Calculated properties

Crystal  Symmetry  System  Method  Remark  Result
In8PoS7Se4  Cm, no. 8  pair in the close arrangement  PET-MAD-S 1.6 (machine-learned potential)  -  pair association energy (negative favors association) 0.392 eV
AlV3Zr2  R-3m, no. 166  -  LAK  -  density of states within about 0.4 eV of the Fermi energy 1.467 states/eV per atom
Sr3CaZr4O12  Pm  -  GGA-PBEsol  -  median optical transition energy 8.025 eV; formation energy referenced to the Pnma phases of SrZrO3 and CaZrO3 6.241 meV atom⁻¹
Cd3PbS4 (010) surface  Cm, no. 8  film thickness 10.5 Å  DFT-LDA  -  conduction band minimum below the vacuum level 4.09 eV
Ga6PdPtBa2  R-3m, no. 166  -  GGA-PBEsol  -  bulk elastic modulus 74 GPa
alpha-vanadium pentoxide  Pmmn, no. 59  substitutional Y impurity at the vanadium site (Y_V), substituted fraction x = 1/8  r²SCAN  doubtful  cell length b 11.42 angstrom; c lattice constant 4.952 angstrom
Al5P4As  Cm  neutral As-on-P antisite (site 1 of 4), 50-atom cell, from the pure elements  HSE  -  E_form 0.25 eV
PdCs2Se2  Immm, no. 71  -  SevenNet-l3i5+D3(BJ) (machine-learned potential)  -  arithmetic mean of the Voigt and Reuss shear moduli 10.38 GPa; Young's modulus E in the Hill approximation 27.65 GPa; VRH Poisson's ratio 0.331; polycrystalline P-wave velocity 2.742 km s⁻¹; polycrystalline shear wave velocity 1.377 km s⁻¹; elastic Debye temperature θD 144.6 K